LaTaO4 in P-4m2 (in the YTaO4 lattice) was studied in DFT-LDA, where its computed band gap equals 1.48 eV.
Within DFT-LDA, V3Re in P4/mmm is found to have a computed band gap of 0.00 eV. Experiment gives V3Re (A15, Pm-3n) a band gap of 0 eV (a metal, no gap).
Zn2Cd2SeTe3 in R3m ((0001) in-plane biaxial strain of -2.4%) was studied in DFT (PBE), where its computed band gap equals 0.37 eV.
Within WC, Ga2PSb in P-4m2 (ordered P-4m2 structure with 33% unlike-atom pairs) is found to have a computed band gap of 0.24 eV.